Calculated properties

We ran PET-OMAD-S (machine-learned potential) on BeCd4Se2Te3 (Cm, No. 8) (remark: without LO-TO splitting) and found that its highest optical phonon frequency at Γ is 472 cm⁻¹.

We ran DFT (LDA) on ordered W0.5Mo0.5N (P63/mmc, No. 194) (remark: without LO-TO splitting) and found that its highest optical phonon frequency at Γ is 604 cm⁻¹.

We ran MACE-MPA-0 (machine-learned potential) on Li2TaNbO6 (Amm2, No. 38) (remark: without LO-TO splitting) and found that its highest optical phonon frequency at Γ is 821 cm⁻¹.

We ran MACE-MPA-0+D3(BJ) (machine-learned potential) on Sb4S3Te3 (Cm) (remark: without LO-TO splitting) and found that its highest optical phonon frequency at Γ is 234 cm⁻¹.

When HfCoNiSi2 (I-4m2, No. 119) is calculated with MACE-MPA-0 (machine-learned potential) (remark: without LO-TO splitting), the highest optical phonon frequency at Γ is 478 cm⁻¹.

We ran SevenNet-l3i5 (machine-learned potential) on Nb2AsP (Imm2) (remark: without LO-TO splitting) and found that its highest optical phonon frequency at Γ is 332 cm⁻¹.

We ran PET-OMAD-S+D3(BJ) (machine-learned potential) on HfSnS2Se2 (P2/m, No. 10) (remark: without LO-TO splitting) and found that its highest optical phonon frequency at Γ is 317 cm⁻¹.

When Nb2W3 (Fmmm) is calculated with DFT-PBE (remark: without LO-TO splitting), the highest optical phonon frequency at Γ is 224 cm⁻¹.